{"formula": "CH3CCH adsorbed on Al/Ir-terminated IrAl(110)", "xc": "rev-vdW-DF2", "shortest interfacial C–Ir bond, adsorbate C to surface Ir [angstrom]": 2.11, "shortest interfacial C–Al bond, adsorbate C to surface Al [angstrom]": 2.26, "length of the C–H bond in the adsorbed state [angstrom]": 1.10, "d_max(C-C) within the adsorbate [angstrom]": 1.51}
{"formula": "wurtzite AlN", "case": "molybdenum in an interstitial position, neutral", "xc": "GGA-PBEsol", "remark": "from a small supercell, whose images affect the defect strongly", "on-site IFC of Mo (softest axis) [eV/Å²]": 28.2, "on-site force constant of Mo along the intermediate principal axis [eV/Å²]": 49.1, "on-site force constant of Mo along the stiffest direction [eV/Å²]": 49.1}